| Compound | Symmetry | Theory | DOS at the Fermi level [per eV per atom] |
|---|---|---|---|
| Hf₂PdPt₃ | P4mm | r2SCAN | 0.55 |
| Pt₂InAl | Pmmm | r2SCAN | 0.26 |
| Hf₃Cu₂Zn₇ | R-3m | r2SCAN | 0.47 |
| Ba₂Sr₂In₃ | R-3m | r2SCAN | 0.49 |